Simulation summary

gaseous Ni(N2), name: (dinitrogen)nickel by ωB97M-V//ωB97X-D3(BJ) (remark: not checked against measurements; unsure, as CCSD(T) disagrees; the double hybrid and the other functionals disagree) => adiabatic electron affinity (AEA) with the anion as a loose complex of fragments 0.86 eV